First-principles data

With HSE06+D3, we obtain for MnWO₄(SeO₃) (space group P2₁/c, monoclinic) an energy of formation of -1.47 eV/atom. With r²SCAN+rVV10, we obtain for antiperovskite Sr3SnO (space group Pm-3m) an energy of formation of -1.74 eV/atom. Calculations on NiGaSbS4 (space group Pm) with r²SCAN+rVV10 yield an energy of formation of -0.54 eV/atom. With DFT-r2SCAN, we obtain for Nb₃Mn₃ZnSi₂ (space group P6̄2m, hexagonal) an energy of formation of -0.41 eV/atom. Calculations on perovskite InCrO₃ with r²SCAN+U yield an energy of formation of -2.12 eV/atom. Calculations on La5Cr5O14 (space group Pmc21) with r²SCAN+U yield an energy of formation of -3.10 eV/atom. Calculations on Cr₂Se₂IBr (space group P3m1, trigonal) with r²SCAN+rVV10 yield an energy of formation of -0.81 eV/atom. Calculations on CaVC (space group P1, triclinic) with DFT-r2SCAN yield an energy of formation of -0.33 eV/atom. Experiment gives Bi2Se3 (R-3m) a formation enthalpy of -140.2 kJ/mol (298 K). With r²SCAN+D4, we obtain for guanajuatite (bismuth selenide) an energy of formation of -0.43 eV/atom. With DFT-r2SCAN, we obtain for BaTi₄Cu₂ (space group P4/nmm, tetragonal) an energy of formation of -0.07 eV/atom. Calculations on CrNiC (space group P2₁/m, monoclinic) with DFT-r2SCAN yield an energy of formation of 0.12 eV/atom. Calculations on Ni₂Bi (space group Pmma, orthorhombic) with r²SCAN+rVV10 yield an energy of formation of 0.05 eV/atom. Calculations on HfGe₃ (space group Cmcm, orthorhombic) with DFT-r2SCAN yield an energy of formation of -0.31 eV/atom. With r²SCAN+rVV10, we obtain for Au₂RuSe₃ (space group Pm, monoclinic) an energy of formation of -0.22 eV/atom. Calculations on Cr₂SnTe₅ (space group C2/m, monoclinic) with r²SCAN+rVV10 yield an energy of formation of -0.31 eV/atom. Calculations on CaAgCuCl₄ (space group Pnma, orthorhombic) with DFT-r2SCAN yield an energy of formation of -1.51 eV/atom. Calculations on Al₂TeS₅ (space group P1, triclinic) with r²SCAN+rVV10 yield an energy of formation of -0.73 eV/atom. With r²SCAN+U, we obtain for CoFeF₆ (space group P1̄, triclinic) an energy of formation of -2.37 eV/atom. Calculations on Ga2TiS5 (space group P21/m) with r²SCAN+rVV10 yield an energy of formation of -1.06 eV/atom. Calculations on Y₆B (space group Cmcm, orthorhombic) with DFT-r2SCAN yield an energy of formation of -0.05 eV/atom. With r²SCAN+rVV10, we obtain for Mg5Se3S2 (space group Immm) an energy of formation of -1.55 eV/atom. With r²SCAN+rVV10, we obtain for Ta3Sb4 (space group C2/m) an energy of formation of -0.11 eV/atom. Calculations on Mn6Ga6AlSi5 (space group P4mm) with DFT-r2SCAN yield an energy of formation of -0.11 eV/atom. Calculations on MgB₂C (space group Amm2, orthorhombic) with DFT-r2SCAN yield an energy of formation of -0.07 eV/atom.